Within PBE0-D3(BJ)//ωB97X-D3(BJ), the gas-phase ion-pair formation e⁻ + YEt2(OH) → YEt(OH)⁺ (rearranged) + C2H5⁻ + e⁻ (remark: not checked against measurements) is found to have a thermodynamic energy threshold E_thr at 0 K of 8.27 eV.
dissociative attachment of an electron to the isolated 1:1 pyridine adduct of Ru(CO)4 to give the Ru(CO)4⁻ anion and free pyridine (py: pyridine) was studied in r2SCAN-D4//ωB97X-D3(BJ) (remark: not checked against measurements), where its thermodynamic energy threshold E_thr at 0 K equals -0.98 eV.
the gas-phase dissociative ionization e⁻ + Se(NMe2)2 → Se(NMe2) + NMe2⁺ (rearranged) + 2 e⁻ was studied in PBE0-D3(BJ)//ωB97X-D3(BJ) (remark: not checked against measurements), where its thermodynamic energy threshold E_thr at 0 K equals 7.58 eV.
Within CCSD(T)//ωB97X-D3(BJ), the gas-phase dissociative electron attachment e⁻ + SeCl(OSiMe3) → Se(OSiMe3) + Cl⁻ (remark: not checked against measurements) is found to have a thermodynamic energy threshold E_thr at 0 K of -0.90 eV.